Simulation summary

Formula & System & Functional & Remark & Mean anion displacement between the two polarization states, relative to the cations [angstrom] & Effective charge per anion over the polarisation reversal path [e] \\
\hline
polar orthorhombic (Pca21) ZrO2 with Ca on 3.12% of the cation sites, compensating vacancies on 1.56% of the O sites and uncompensated vacancies on 1.56% of the O sites & stress-free, one quasi-random Zr31CaO62 cell, uniform polarization reversal with the polar and spacer layers swapping roles & r2SCAN+rVV10 & - & 0.553 & -2.09 \\
polar orthorhombic (Pca21) HfO2 with Al on 12.5% of the cation sites, Ce on 6.25% of the cation sites and compensating vacancies on 3.12% of the O sites & stress-free, one quasi-random Hf26Al4Ce2O62 cell, uniform polarization reversal with oxygen crossing the cation planes, through Pbcm & r2SCAN+rVV10 & - & 0.838 & -2.05 \\
Hf0.5Zr0.5O2 (Pca2₁) & film orientation (001), biaxial strain +3%, one Hf16Zr16O64 SQS, switching path: uniform, via Pbcm, oxygen through the cation planes & r2SCAN+rVV10 & - & 0.755 & -2.12 \\
HfO2:Mn (Pca2₁, 6.25% cation-site substitution, 3.12% of O sites vacant for charge balance) & mechanically free, single SQS configuration Hf30Mn2O62, uniform polarization flip, spacer layers turn polar and polar layers turn into spacers & r2SCAN+rVV10 & - & 0.536 & -1.95 \\
polar orthorhombic Hf0.5Zr0.5O2 with Ce substituting for 6.25% of the cations & zero pressure, single Hf15Zr15Ce2O64 SQS realization, uniform (no nucleation or domain walls) switching via Pbcm with through-plane O displacement past the cations & r2SCAN+rVV10 & - & 0.712 & -2.04 \\
wurtzite Al0.75Sc0.25N with Be on 4.17% of the cation sites and O on 4.17% of the anion sites & zero stress, one Al34Sc12Be2N46O2 SQS supercell, coherent switching path through the planar layered-hexagonal structure & r2SCAN+rVV10 & - & 1.087 & -2.95 \\
polar orthorhombic HfO2 containing Zr on 50% of the cation sites in a planar arrangement, adjacent cation planes normal to the b axis being filled in turn & stress: 0, cell: Hf16Zr16O64, polarization switching: homogeneous, path: via tetragonal & r2SCAN+rVV10 & - & 0.573 & -1.96 \\
Hf0.5Zr0.5O2:Gd (Pca2₁, 6.25% cation-site substitution, 1.56% of O sites vacant for charge balance) & (111) film, -2% biaxial strain, Hf15Zr15Gd2O63 SQS cell, homogeneous polarization switching via the tetragonal phase & r2SCAN+rVV10 & - & 0.555 & -1.96 \\
ZrO2:Cd (Pca2₁, 3.12% cation-site substitution, 1.56% of O sites vacant for charge balance) & cell relaxed to zero stress, single Zr31CdO63 SQS, all units switched together via the tetragonal structure & r2SCAN+rVV10 & - & 0.539 & -1.97 \\
ZrO2:Gd (Pca2₁, 6.25% cation-site substitution, 1.56% of O sites vacant for charge balance) & (111) film, -2% biaxial strain, Zr30Gd2O63 SQS cell, homogeneous polarization switching via the tetragonal phase & r2SCAN+rVV10 & the polar phase is strongly distorted & 0.454 & -2.01 \\
Hf0.5Zr0.5O2:Fe (Pca2₁, 6.25% cation-site substitution, 1.56% of O sites vacant for charge balance) & zero pressure, single Hf15Zr15Fe2O63 SQS realization, uniform (no nucleation or domain walls) switching via Pbcm with through-plane O displacement past the cations & r2SCAN+rVV10 & - & 0.714 & -2.02 \\
Hf0.5Zr0.5O2:Sc (Pca2₁, 6.25% cation-site substitution, 1.56% of O sites vacant for charge balance) & (111) film, -1% biaxial strain, Hf15Zr15Sc2O63 SQS cell, homogeneous polarization switching via the tetragonal phase & r2SCAN+rVV10 & - & 0.556 & -1.96 \\
polar orthorhombic (Pca21) Hf0.5Zr0.5O2 with Ga on 6.25% of the cation sites and F on 3.12% of the anion sites & stress-free, one quasi-random Hf15Zr15Ga2O62F2 cell, uniform polarization reversal with the polar and spacer layers swapping roles & r2SCAN+rVV10 & - & 0.514 & -1.91 \\
polar orthorhombic (Pca21) HfO2 with Al on 6.25% of the cation sites and Nb on 6.25% of the cation sites & stress-free, one quasi-random Hf28Al2Nb2O64 cell, uniform polarization reversal with the polar and spacer layers swapping roles & r2SCAN+rVV10 & - & 0.514 & -1.96 \\
polar orthorhombic Hf0.5Zr0.5O2 with Si substituting for 3.12% of the cations & cell relaxed to zero stress, single Zr16Hf15SiO64 SQS, all units switched together via the tetragonal structure & r2SCAN+rVV10 & - & 0.534 & -1.95 \\
polar orthorhombic ZrO2 with Ge substituting for 6.25% of the cations & film orientation (001), biaxial strain -1%, one Zr30Ge2O64 SQS, switching path: uniform, via Pbcm, oxygen through the cation planes & r2SCAN+rVV10 & - & 0.780 & -2.01 \\